Computed values

When a Ga vacancy decorated with 3 H near the a-HfO2/a-InGa3Zn2O8 heterointerface (3.0 Å into the amorphous InGa3Zn2O8 from interface 1) is calculated with r2SCAN (remark: one site in one model; a metastable level in HSE06; includes a wider rearrangement of the stack; an unsure charge correction; the same calculation in HSE06 missed its lab check), the transition level above valence band of amorphous InGa3Zn2O8 (+3/+2) is 0.95 eV and the transition level above valence band of amorphous InGa3Zn2O8 (+2/0) is 0.50 eV.

We ran r2SCAN on interstitial H near the a-Al2O3/a-InGa3Zn2O8 interface (1.4 Å into the amorphous InGa3Zn2O8 from interface 2, bonded to 1 O at charge +1, bonded to 2 Ga at charge -1) (remark: one site in one model; one charge is only metastable; the glass itself may hold the carrier; the same calculation in HSE06 missed its lab check) and found that its transition level above valence band of amorphous InGa3Zn2O8 (+1/-1) is 2.69 eV.